Calculations on a Zn atom (bonded to 3 O at 1.83 to 1.93 Å) in amorphous InGaZnO4 of low density (5.24 g/cm³) (defect-free, quenched sample 6) with r²SCAN with semicore states (remark: such values missed their lab check; a learned potential made the glass) yield a ⁶⁷Zn NQCC (C_Q) of 55.5 MHz. With r²SCAN+rVV10 on rescaled PBEsol geometries, we obtain for a (501) slab of nickel monoaluminide (NiAl) [Pm-3m, no. 221] (unreconstructed, vicinal to Al-ended (100), lowest-energy edge termination in PBEsol at midway chemical potentials, whose least coordinated atom is Al with 8 neighbours, with 0.5 fewer Al atoms per period than the crystal and its terraces would have) (remark: not checked against measurements) a γ_surf (chemical potentials midway between the pure elements' limits) of 2.34 J/m². Calculations on the reaction Si-H + HF → Si-F + H2 of one molecule with one Si-H bond in hydrogenated amorphous silicon, with 10% H (modelled as H12Si108) (at one 1.49 Å bond picked for a low transition state, with the attacked Si bonded to H at 1.49, H at 1.49, Si at 2.30 and Si at 2.30 Å, and the leaving H to Si at 1.49 Å, the 2nd of 2 such) with PBE0-D3(BJ) on r²SCAN+rVV10 geometries (remark: a learned potential made the glass) yield a calculated band gap at Γ of the host cell before the molecule is added of 2.33 eV, a calculated cell bandgap at the Γ point with the molecule adjacent, prior to reaction of 2.33 eV and a calculated Γ-point electronic gap of the cell in the reaction's final state of 2.32 eV. Calculations on the asymmetric 46.8° grain boundary (1 -12 8)/(14 -3 2) (Σ19) in fcc Rh with r²SCAN yield a largest interstitial void radius (void center to nearest nucleus) of 2.11 Å. With r²SCAN + dilute-defect thermodynamics, we obtain for Al substituting for Ru and paired with an Ru self-interstitial in ruthenium aluminide (RuAl) [Pm-3m, no. 221] (lowest such form found) (remark: not checked against measurements; uses lower magnetic states in which it wasn't relaxed) an apparent activation energy of defect formation at 300 °C in the perfectly stoichiometric compound of 5.19 eV, an apparent defect formation energy at 300 °C, 0.2 at.% excess Al of 4.70 eV and an apparent defect formation energy at 300 °C, 0.2 at.% excess Ru of 5.67 eV. With r²SCAN, we obtain for Si [Fd-3m] (in tension along [110], other stresses relaxed) (remark: on a k-mesh that may miss the band edges) a calculated E_g at 27.5% strain in tension of 0.00 eV, a calculated E_g at 30% strain in tension of 0.00 eV, a calculated E_g at 31.2% strain in tension of 0.00 eV and a calculated E_g at 32.5% strain in tension of 0.00 eV. With HSE06 ΔSCF on r²SCAN geometries, we obtain for the point defect Hf_Ge in diamond-cubic germanium (at the measured lattice, charge 0, atom: Ge with 3 Ge at 2.44 Å and 1 Hf at 2.60 Å, 2.6 Å from the defect) (remark: such values missed their lab check; one k-point can split like atoms by about 0.3 eV) a ΔBE(Ge 2p) vs. defect-free bulk of -0.52 eV. Calculations on an O atom (neighbours Ga at 1.83 Å (which has 2 O), Ga at 1.90 Å (4 O), In at 2.12 Å (5 O); 2.72 Å from the defect) at an O vacancy holding one H (charge 0; as H on metal; the missing O was bonded to 2 In and 1 Ga; nearest metals Ga at 1.9 Å, In at 2.0 Å, In at 2.3 Å, Ga at 3.3 Å and Zn at 3.4 Å) in amorphous In-Ga-Zn oxide (In:Ga:Zn = 3:2:1) with LAK on r²SCAN geometries (remark: a learned potential made the glass; it may ionize in a larger cell; this form is never the stable one in HSE06) yield a l = 0 component of the spin population in the atom's PAW augmentation sphere of 0.005 electrons and a p-projected spin density integrated over the atomic PAW sphere of 0.041 electrons.